HSE06 ΔSCF on r2SCAN+rVV10 geometries predicts that a surface Ga atom (bonded to 5 O; 4.4 Å below the adsorbate-free surface's top heavy atom) beside the adsorbed product of the step O-AlMeCl* + H2O → O-AlCl(OH)* + CH4 (earlier: AlMe2Cl monomer binds at O-H and loses Me as CH4) on a-InGaZnO4 (6.9 OH/nm²) (surface coverage 0.86 nm⁻²) (remark: its lab check passed, but had no case like this; one small patch, and a learned potential made the glass; the surface is metastable, as it has a lower form; its calibration, in a metal, may not carry over; the product may have lower forms) has a binding energy E_b of the gallium 2p3/2 level with respect to the vacuum level of the surface without adsorbates (calibrated to one measured line) of 1122.14 eV.